Computed values

Calculations on N2 Nb1 V1 (#156) with PBEsol yield a cell volume per atom of 11.6 Å^3/atom.